Simulation summary

Calculations on IrNiY2 (P21/m) with DFT-r2SCAN yield an avg. Bader vol. (Y) of 15.9 Å³, an avg. Bader vol. (Ni) of 21.5 Å³ and an avg. Bader vol. (Ir) of 29.9 Å³. With r2SCAN+rVV10, we obtain for AlLa2MgTe5 (Cmc21) an avg. Bader vol. (La) of 24.2 Å³, an avg. Bader vol. (Mg) of 6.9 Å³, an avg. Bader vol. (Al) of 8.5 Å³ and an avg. Bader vol. (Te) of 41.9 Å³. Calculations on Ca3CuMg (P21/m) with DFT-r2SCAN yield an avg. Bader vol. (Ca) of 19.8 Å³, an avg. Bader vol. (Mg) of 63.0 Å³ and an avg. Bader vol. (Cu) of 33.8 Å³. Calculations on As2BaCu4 (Cmmm) with DFT-r2SCAN yield an avg. Bader vol. (Ba) of 26.4 Å³, an avg. Bader vol. (Cu) of 13.5 Å³ and an avg. Bader vol. (As) of 24.5 Å³. With DFT-r2SCAN, we obtain for CaSiO3 (P21/m) an avg. Bader vol. (Ca) of 12.4 Å³, an avg. Bader vol. (Si) of 2.8 Å³ and an avg. Bader vol. (O) of 16.8 Å³. Calculations on AgAl2Ta (P4/mmm) with DFT-r2SCAN yield an avg. Bader vol. (Ta) of 19.6 Å³, an avg. Bader vol. (Ag) of 20.1 Å³ and an avg. Bader vol. (Al) of 12.9 Å³. With DFT-r2SCAN, we obtain for Ni5Si (Cm) an avg. Bader vol. (Ni) of 10.6 Å³ and an avg. Bader vol. (Si) of 10.1 Å³. With DFT-r2SCAN, we obtain for Ir4Nb3V (P2/m) an avg. Bader vol. (Nb) of 12.5 Å³, an avg. Bader vol. (V) of 9.7 Å³ and an avg. Bader vol. (Ir) of 19.0 Å³. With r2SCAN+rVV10, we obtain for FrAgNpSe3 (Cmcm) an avg. Bader vol. (Fr) of 41.1 Å³, an avg. Bader vol. (Ag) of 20.7 Å³, an avg. Bader vol. (Np) of 20.3 Å³ and an avg. Bader vol. (Se) of 33.8 Å³. Calculations on Al2BiSb (I-42d) with r2SCAN+rVV10 yield an avg. Bader vol. (Al) of 11.4 Å³, an avg. Bader vol. (Bi) of 50.0 Å³ and an avg. Bader vol. (Sb) of 49.0 Å³. With DFT-r2SCAN, we obtain for stannite CoCu2GeSe4 an avg. Bader vol. (Cu) of 14.8 Å³, an avg. Bader vol. (Co) of 14.5 Å³, an avg. Bader vol. (Ge) of 16.7 Å³ and an avg. Bader vol. (Se) of 27.5 Å³. With r2SCAN+rVV10, we obtain for FrMgBr3 (P63/mmc) an avg. Bader vol. (Fr) of 42.4 Å³, an avg. Bader vol. (Mg) of 5.8 Å³ and an avg. Bader vol. (Br) of 38.4 Å³. Calculations on Ca2RhZn (Amm2) with DFT-r2SCAN yield an avg. Bader vol. (Ca) of 15.7 Å³, an avg. Bader vol. (Rh) of 36.3 Å³ and an avg. Bader vol. (Zn) of 28.3 Å³. With r2SCAN+rVV10, we obtain for C5H6ClN3 (P21/c) an avg. Bader vol. (C) of 9.2 Å³, an avg. Bader vol. (H) of 4.7 Å³, an avg. Bader vol. (N) of 13.8 Å³ and an avg. Bader vol. (Cl) of 27.7 Å³. With DFT-r2SCAN, we obtain for CuS10Zr5 (P1) an avg. Bader vol. (Cu) of 13.2 Å³, an avg. Bader vol. (Zr) of 12.5 Å³ and an avg. Bader vol. (S) of 27.9 Å³. With DFT-r2SCAN, we obtain for Ca2PdGa (P21/m) an avg. Bader vol. (Ca) of 16.0 Å³, an avg. Bader vol. (Pd) of 36.0 Å³ and an avg. Bader vol. (Ga) of 33.3 Å³. With r2SCAN+rVV10, we obtain for CsI6NaPb2 (R3) an avg. Bader vol. (Cs) of 41.9 Å³, an avg. Bader vol. (Na) of 11.1 Å³, an avg. Bader vol. (Pb) of 27.0 Å³ and an avg. Bader vol. (I) of 55.7 Å³. Calculations on SnTi2Y (Cmcm) with DFT-r2SCAN yield an avg. Bader vol. (Y) of 17.9 Å³, an avg. Bader vol. (Ti) of 16.1 Å³ and an avg. Bader vol. (Sn) of 38.1 Å³. Calculations on pyrite-type manganese disulfide with DFT-r2SCAN yield an avg. Bader vol. (Mn) of 11.6 Å³ and an avg. Bader vol. (S) of 22.0 Å³. Calculations on ordered Rb0.2Na0.8Br (C2/m) with r2SCAN+rVV10 yield an avg. Bader vol. (Rb) of 26.7 Å³, an avg. Bader vol. (Na) of 9.9 Å³ and an avg. Bader vol. (Br) of 43.7 Å³. With DFT-r2SCAN, we obtain for CoCuLa8Rh2 (P2/m) an avg. Bader vol. (La) of 30.3 Å³, an avg. Bader vol. (Co) of 29.2 Å³, an avg. Bader vol. (Rh) of 35.3 Å³ and an avg. Bader vol. (Cu) of 34.4 Å³. With DFT-r2SCAN, we obtain for CaF5Sb (Cc) an avg. Bader vol. (Ca) of 12.6 Å³, an avg. Bader vol. (Sb) of 18.9 Å³ and an avg. Bader vol. (F) of 16.7 Å³. Calculations on SrLa3Y2Te6 (C2/m) with r2SCAN+rVV10 yield an avg. Bader vol. (Sr) of 19.1 Å³, an avg. Bader vol. (La) of 25.1 Å³, an avg. Bader vol. (Y) of 17.7 Å³ and an avg. Bader vol. (Te) of 43.2 Å³. With DFT-r2SCAN, we obtain for Eu4H14Mg3 (P-62m) an avg. Bader vol. (Eu) of 19.6 Å³, an avg. Bader vol. (Mg) of 5.8 Å³ and an avg. Bader vol. (H) of 10.9 Å³.